Task: estimate the rev-vdW-DF2 result for Al(CH3)3 adsorbed on Rh(211) precovered with 1.7 acac per nm² (1.78 nm² cell, acac: acetylacetonate) (remark: this method missed its lab check on clean surfaces; an adsorbed state may be short-lived; it may split as it lands).
Answer: adsorption energy (negative if bound) -2.54 eV